DFT results

| Crystal | Symmetry | Case | Functional | Result |
|---|---|---|---|---|
| Li2Mn3O7 | #2 | - | r²SCAN+U | energy separation between the spin-up and spin-down valence band maxima 0.48 eV; conduction band edge splitting ΔEc between spin channels 0.45 eV |
| Ba(OH)F | Pmn21 | - | r2SCAN | average atomic basin volume of barium from Bader analysis 26.6 Å3; average atomic basin volume of oxygen from Bader analysis 21.7 Å3; average atomic basin volume of hydrogen from Bader analysis 2.4 Å3; average atomic basin volume of fluorine from Bader analysis 18.4 Å3 |
| CaEuZn2Ge2 | #164 | - | r2SCAN | shortest Zn–Ge bond length 2.47 angstrom; shortest Ca–Ge bond length 3.23 angstrom; shortest Eu–Zn bond length 3.26 angstrom |
| K3ScSb2Se6 | #12 | 121Sb Mössbauer parameters | r²SCAN+rVV10 | antimony isomer shift referenced to InSb -8.26 mm/s; quadrupolar coupling constant at the Sb nucleus 0.37 mm/s; EFG Vzz (Sb) -0.84 ×10²¹ V/m²; EFG asymmetry (Sb) 0.03 |
| LiCaPaF8 | #82 | - | r²SCAN shifted to the HSE06 gap | lowest photon energy with direct absorption coefficient α_dir ≥ 1 μm⁻¹ 6.51 eV; computed blueshift of the absorption onset from the bandgap 0.01 eV; lowest photon energy with direct absorption coefficient α_dir ≥ 10 μm⁻¹ 6.74 eV; direct-transition absorption coefficient α(589 nm) 0.00 per μm; maximum theoretical PV efficiency for a 0.5-micrometer-thick absorber (direct absorption only) 0.0 % |
| ScCrIr4Ga2 | #123 | - | r2SCAN | bare plasma frequency ωpl 3.73 eV; rms electron group velocity at EF 4.99 ×10⁵ m/s; electrical resistivity times electron MFP 18.6 ×10⁻¹⁶ Ω m²; ħω_p,min 1.76 eV; maximum Drude plasma frequency 5.95 eV; ρλ product along the best axis 7.83 ×10⁻¹⁶ Ω m² |
| U3VSb5 | #193 | - | r2SCAN | uranium 6d occupation number per atom 2.6; uranium 5f occupation number per atom 3.1; EF-referenced center of mass of the occupied U 5f partial DOS -0.74 eV; vanadium 3d occupation number per atom 3.9; EF-referenced center of mass of the occupied V 3d partial DOS -1.54 eV; antimony 5s occupation number per atom 1.5 |
| RbV2O6H | C2/c | - | HSE06 | computed bandgap 4.77 eV |
| Hg2Mo2O7 | #13 | - | r2SCAN | shortest Mo–O bond length 1.71 angstrom; shortest Hg–O bond length 2.11 angstrom |
| CsCuHfSe2S | #63 | - | r²SCAN+rVV10 | electron effective mass along [100] 0.22 m₀; c-axis electron effective mass 3.5 m₀; electron effective mass along [010] 12 m₀ |
| Ba4Pd3ThO12 | #166 | - | r²SCAN shifted to the HSE06 gap | lowest photon energy with direct absorption coefficient α_dir ≥ 1 μm⁻¹ 3.68 eV; computed blueshift of the absorption onset from the bandgap 0.14 eV; lowest photon energy with direct absorption coefficient α_dir ≥ 10 μm⁻¹ 3.82 eV; direct-transition absorption coefficient α(589 nm) 0.00 per μm; maximum theoretical PV efficiency for a 0.5-micrometer-thick absorber (direct absorption only) 0.6 % |
| HgIn4I2Cl2 | #12 | - | r²SCAN+rVV10 shifted to the HSE06 gap | long-wavelength refractive index 3.21; electronic contribution to the dielectric constant 10.3; refractive index at a wavelength of 589 nm 3.38; double refraction at long wavelengths 0.832; birefringence Δn at 589 nm 1.105; lowest photon energy with direct absorption coefficient α_dir ≥ 1 μm⁻¹ 0.92 eV |